1. MgTa2S4 [Pnnm]: optB88-vdW (remark: doubtful: it includes the strain energy of another functional's geometry) E_f -1.45 eV atom⁻¹
2. ZnPt3Mn2 [P-3m1, no. 164]: PET-OMat-S (machine-learned potential) (remark: not the ground state) cell volume per atom 14.9 Å3/atom
3. Hg4BeSe5 [I-4, no. 82], -1.6% (100) biaxial strain: PET-OMat-S (machine-learned potential) cell volume per atom 27.1 Å3/atom
4. Ta2Co6B [Fm-3m], spins ferromagnetic: HSE06 (remark: doubtful: it includes the strain energy of another functional's geometry) E_f 0.01 eV atom⁻¹
5. RbBrCl2 [R-3m, no. 166], +2% (0001) biaxial strain: r2SCAN strain energy per atom 1.790 meV/atom, mean biaxial stress (tension positive) 0.567 GPa
6. Ni4Ru3FeTa4Mg4 [P-43m, no. 215]: rev-vdW-DF2 (remark: doubtful: it includes the strain energy of another functional's geometry) E_f -0.19 eV atom⁻¹
7. NbLi7O6 [R3, no. 146], +1% (11-20) biaxial strain: r2SCAN unit-cell edge length c 14.71 Å, D_calc 3.053 g/cm^3, mean nearest-neighbour distance 1.919 Å, min. O–1NN distance 1.854 Å, distance from O to its farthest first-shell neighbor 2.094 Å, relative change in the (11-20) interplanar spacing -0.794 %
8. NbRb3SeTe3 [R3m, no. 160]: PBEsol cell volume per atom 40.0 Å3/atom